Simulation summary

Within r2SCAN+U, Ba3MnRu2O9 in #164 is found to have a field gradient Vzz (Mn) of -0.33 ×10²¹ V/m², a field gradient's asymmetry (Mn) of 0.00, a quadrupole coupling size (Mn) of 2.60 MHz, a highest NQR line (Mn) of 0.779 MHz, a field gradient Vzz (Ru) of -0.57 ×10²¹ V/m² and a field gradient's asymmetry (Ru) of 0.00.
CoRh2 in #129 was studied in r2SCAN, where its field gradient Vzz (Co) equals 1.66 ×10²¹ V/m², its field gradient's asymmetry (Co) equals 0.00, its quadrupole coupling size (Co) equals 16.8 MHz and its highest NQR line (Co) equals 3.61 MHz.
Ta2Nb4Au3C3 in #15 was studied in r2SCAN, where its field gradient Vzz (Ta) equals 6.53 ×10²¹ V/m², its field gradient's asymmetry (Ta) equals 0.09, its quadrupole coupling size (Ta) equals 501 MHz and its highest NQR line (Ta) equals 107 MHz.
Within r2SCAN, PdAu3In3Sn3 in #156 is found to have a field gradient Vzz (Pd) of -3.80 ×10²¹ V/m², a field gradient's asymmetry (Pd) of 0.00, a quadrupole coupling size (Pd) of 60.6 MHz and a highest NQR line (Pd) of 18.2 MHz.
K2TcBr2Cl4 in #12 was studied in r2SCAN+rVV10, where its field gradient Vzz (K) equals 0.25 ×10²¹ V/m², its field gradient's asymmetry (K) equals 0.29, its quadrupole coupling size (K) equals 0.367 MHz, its highest NQR line (K) equals 0.186 MHz, its field gradient Vzz (Tc) equals 2.76 ×10²¹ V/m² and its field gradient's asymmetry (Tc) equals 0.03.
LiPaSnS4 in Imma was studied in r2SCAN+rVV10, where its field gradient Vzz (Li) equals 0.045 ×10²¹ V/m², its field gradient's asymmetry (Li) equals 0.01, its quadrupole coupling size (Li) equals 0.043 MHz, its highest NQR line (Li) equals 0.022 MHz, its field gradient Vzz (Sn) equals 2.00 ×10²¹ V/m² and its field gradient's asymmetry (Sn) equals 0.11.
Within r2SCAN, LaFeRuGe2 in #119 is found to have a field gradient Vzz (La) of -7.73 ×10²¹ V/m², a field gradient's asymmetry (La) of 0.05, a quadrupole coupling size (La) of 38.5 MHz, a highest NQR line (La) of 8.24 MHz, a field gradient Vzz (Fe) of -1.86 ×10²¹ V/m² and a field gradient's asymmetry (Fe) of 0.72.
AuGaS2 in #43 was studied in r2SCAN, where its field gradient Vzz (Ga) equals 4.20 ×10²¹ V/m², its field gradient's asymmetry (Ga) equals 0.57, its quadrupole coupling size (Ga) equals 17.4 MHz, its highest NQR line (Ga) equals 9.15 MHz, its field gradient Vzz (S) equals -8.85 ×10²¹ V/m² and its field gradient's asymmetry (S) equals 0.55.